First-principles data

clean Mo(110), reaction Mo(NMe2)4 → C8H23MoN4* + H* (by C-H scission; Mo(NMe2)4 = tetrakis(dimethylamido)molybdenum) at a full inhibitor layer of aniline (bound by aniline → C6H6N* + ½ H2; 2.6 per nm²), 1.54 nm² supercell; r²SCAN+rVV10 (remark: not checked against measurements; other bonds change too; the inhibitors move aside, over an unknown barrier); energy change of reaction from isolated reactants to adsorbed products: 0.42 eV
the reaction H2O* → OH* + H* on Ru(10-15) precovered with 8.9 O per nm², 1.35 nm² cell; rev-vdW-DF2 (remark: not checked against measurements; the layer rearranges into a higher form than its reference, and a lower one may exist; the search may have missed a lower arrangement of the layer); ΔE_rxn (species adsorbed separately): 0.49 eV
amorphous SiO2 surface bearing 4.1 OH groups per nm², reaction O-H* + Ru(EtCp)2 → O-Ru(EtCp)* + EtCpH (Ru(EtCp)2 = bis(ethylcyclopentadienyl)ruthenium) at a full inhibitor layer of (dimethylamino)trimethylsilane (bound by SiMe3(NMe2) + H* → SiC3H9* + C2H7N; 2.8 per nm²), 1.45 nm² supercell; ωB97M-V//r²SCAN+rVV10 (remark: not checked against measurements; one patch of a glass that a learned potential made; the slab has a lower form); energy change of reaction from isolated reactants to adsorbed products: 2.68 eV; energy of the separated products relative to the separated reactants: 2.41 eV
the reaction Rh(cod)(Cp)* → Rh(cyclo[CH2CH2CHCHCH2CHCHCH])(Cp)* + H* on Rh(211), cod: 1,5-cyclooctadiene; optB88-vdW//rev-vdW-DF2 (remark: this method puts whole depositions too far uphill); ΔE_rxn (species adsorbed separately): -1.20 eV
surface reaction SiH2Cl2* → SiHCl2* + H* on the Ni-terminated δ-Ni2Si(100) surface (axes b < a < c); optB88-vdW//rev-vdW-DF2 (remark: not checked against measurements); ΔE_rxn (species adsorbed separately): -0.08 eV
dissociation of adsorbed CH3CH2CH2 into adsorbed CH3CH2CH and H on Ir(211); optB88-vdW//rev-vdW-DF2 (remark: not checked against measurements); ΔE_rxn (species adsorbed separately): -0.50 eV
elementary step Ti(CH3)* + H* ⟶ Ti* + CH4* on N/Ti-terminated TiN(100); rev-vdW-DF2 (remark: this method puts whole depositions too far uphill); ΔE_rxn (species adsorbed separately): -0.13 eV
the reaction SiH2CH2CHCH2* → CH2CHCH2* + SiH2* on Ni/Si-terminated NiSi(111); optB88-vdW//rev-vdW-DF2 (remark: not checked against measurements); ΔE_rxn (species adsorbed separately): -0.50 eV
dissociation of adsorbed H2O2 into 2 adsorbed OH on Cu(111); RPBE//rev-vdW-DF2 (remark: not checked against measurements); ΔE_rxn (species adsorbed separately): -2.69 eV
hydrogen-passivated silicon (110) surface outside the reaction site, reaction PH2C(CH3)3(g) → PH2* + C(CH3)3* (dissociative adsorption) at two bonded surface atoms (bare Si and bare Si), 1.25 nm² surface cell; HSE06-D3(BJ)//r²SCAN+rVV10 (remark: not checked against measurements); reaction energy from separated reactants to product: -2.24 eV
amorphous Al2O3 surface bearing 7.2 OH groups per nm², reaction PH2(tBu) → PH(tBu)* + H* (PH2(tBu) = (tert-butyl)phosphine), 1.11 nm² supercell; optB88-vdW//r²SCAN+rVV10 (remark: not checked against measurements; one patch of a glass that a learned potential made; the slab has a lower form); energy change of reaction from isolated reactants to adsorbed products: 1.04 eV
(0001) face of beta-Si3N4 carrying 6.0 NH2 and 6.0 NH groups per square nanometer, etch step (*N)ZrF3 + HF(g) → *NH + ZrF4(g) (HF breaking the last Zr-N back bond; once the site has reacted with 2 HF; Zr in place of the reacting Si atom; the site also has a dative bond to *NH2), 1.50 nm² surface cell; rev-vdW-DF2//r²SCAN+rVV10 (remark: not checked against measurements); energy of the separated products relative to the separated reactants: 0.17 eV; energy change on forming the adsorbed products from the separated reactants: -1.45 eV; energy required to desorb the volatile reaction product: 1.62 eV